When cubic Mn5 Mo1 (F-43m) is calculated with r²SCAN, the mean Bader charge (Mo) is 0.12 e and the mean Bader charge (Mn) is -0.02 e.
When tetragonal Mg4 Sc1 (I4/m) is calculated with r²SCAN, the mean Bader charge (Sc) is 0.64 e and the mean Bader charge (Mg) is -0.16 e.
We ran r²SCAN+U+rVV10 on tetragonal Br8 Fe1 K6 (I4/mmm) and found that its mean Bader charge (K) is 0.84 e, its mean Bader charge (Fe) is 1.27 e and its mean Bader charge (Br) is -0.79 e.
When monoclinic Pt2 Sr2 Zn1 (C2/c) is calculated with r²SCAN, the mean Bader charge (Sr) is 1.33 e, the mean Bader charge (Pt) is -1.34 e and the mean Bader charge (Zn) is 0.02 e.
When hexagonal Au3 Ba2 Zn6 (P-62m) is calculated with r²SCAN, the mean Bader charge (Ba) is 1.29 e, the mean Bader charge (Au) is -1.06 e and the mean Bader charge (Zn) is 0.10 e.
We ran r²SCAN on Ag6Au2Se3S (C2) and found that its mean Bader charge (Ag) is 0.36 e, its mean Bader charge (Au) is -0.07 e, its mean Bader charge (Se) is -0.47 e and its mean Bader charge (S) is -0.64 e.
When orthorhombic Al5 Ba2 Zn1 (Cmcm) is calculated with r²SCAN, the mean Bader charge (Ba) is 1.09 e, the mean Bader charge (Zn) is -0.81 e and the mean Bader charge (Al) is -0.27 e.
We ran r²SCAN+rVV10 on monoclinic Mn2 Se6 Ti1 (C2/m) and found that its mean Bader charge (Mn) is 1.14 e, its mean Bader charge (Ti) is 1.72 e and its mean Bader charge (Se) is -0.67 e.
When NiRh4CuIn2 (P4/mmm) is calculated with r²SCAN, the mean Bader charge (Ni) is 0.28 e, the mean Bader charge (Rh) is -0.48 e, the mean Bader charge (Cu) is 0.18 e and the mean Bader charge (In) is 0.72 e.
We ran r²SCAN on Ti4FeIr (P4/mmm) and found that its mean Bader charge (Ti) is 0.85 e, its mean Bader charge (Fe) is -1.46 e and its mean Bader charge (Ir) is -1.81 e.
When hexagonal Ca2 I1 N1 (P6_3/mmc) is calculated with r²SCAN, the mean Bader charge (Ca) is 1.44 e, the mean Bader charge (N) is -2.05 e and the mean Bader charge (I) is -0.83 e.
We ran r²SCAN on Lu2TiO5 (Pnma) and found that its mean Bader charge (Lu) is 2.23 e, its mean Bader charge (Ti) is 2.28 e and its mean Bader charge (O) is -1.35 e.
We ran r²SCAN+rVV10 on orthorhombic F3 O1 V1 (Pca2_1) and found that its mean Bader charge (V) is 2.43 e, its mean Bader charge (O) is -0.66 e and its mean Bader charge (F) is -0.59 e.
We ran r²SCAN on tetragonal Br1 Cu1 F6 Rb2 (I4/mmm) and found that its mean Bader charge (Rb) is 0.93 e, its mean Bader charge (Cu) is 1.54 e, its mean Bader charge (Br) is 0.59 e and its mean Bader charge (F) is -0.66 e.
We ran r²SCAN+rVV10 on Cs2LiTlBr6 (Fm-3m) and found that its mean Bader charge (Cs) is 0.86 e, its mean Bader charge (Li) is 0.91 e, its mean Bader charge (Tl) is 1.18 e and its mean Bader charge (Br) is -0.64 e.
When orthorhombic Ag2 Cl2 Hg1 S1 (Cmc2_1) is calculated with r²SCAN+rVV10, the mean Bader charge (Ag) is 0.55 e, the mean Bader charge (Hg) is 0.63 e, the mean Bader charge (S) is -0.49 e and the mean Bader charge (Cl) is -0.62 e.
When rhombohedral Al1 Cs3 F6 (R-3) is calculated with r²SCAN, the mean Bader charge (Cs) is 0.92 e, the mean Bader charge (Al) is 2.63 e and the mean Bader charge (F) is -0.90 e.
We ran r²SCAN on orthorhombic Ac1 Ce2 Pt4 (Immm) and found that its mean Bader charge (Ce) is 1.55 e, its mean Bader charge (Ac) is 1.82 e and its mean Bader charge (Pt) is -1.23 e.
When hexagonal Al3 Zr5 (P6_3/mcm) is calculated with r²SCAN, the mean Bader charge (Zr) is 0.85 e and the mean Bader charge (Al) is -1.41 e.
We ran r²SCAN+U on triclinic Co1 Cu2 O24 P6 Ti3 (P1) and found that its mean Bader charge (Cu) is 1.37 e, its mean Bader charge (Co) is 1.54 e, its mean Bader charge (Ti) is 2.48 e, its mean Bader charge (P) is 3.90 e and its mean Bader charge (O) is -1.46 e.
When orthorhombic Be1 Cs1 Cu1 S2 (Cmme) is calculated with r²SCAN, the mean Bader charge (Cs) is 0.81 e, the mean Bader charge (Cu) is 0.36 e, the mean Bader charge (Be) is 1.68 e and the mean Bader charge (S) is -1.42 e.
When tetragonal Ag1 Fe1 Hf2 (P4/mmm) is calculated with r²SCAN, the mean Bader charge (Hf) is 1.25 e, the mean Bader charge (Fe) is -1.34 e and the mean Bader charge (Ag) is -1.16 e.
We ran r²SCAN+U on Na2CaNpO4 (P2/m) and found that its mean Bader charge (Na) is 0.87 e, its mean Bader charge (Ca) is 1.54 e, its mean Bader charge (Np) is 2.37 e and its mean Bader charge (O) is -1.41 e.
We ran r²SCAN+rVV10 on triclinic Rb1 S3 Te1 (P-1) and found that its mean Bader charge (Rb) is 0.83 e, its mean Bader charge (Te) is 1.24 e and its mean Bader charge (S) is -0.69 e.